Calculated properties

At the r²SCAN+SOC level, the copper titanium germanide CuTiGe (Pnma, orthorhombic) (remark: doubtful: it includes the strain energy of another functional's geometry) shows an E_f of -0.47 eV/atom.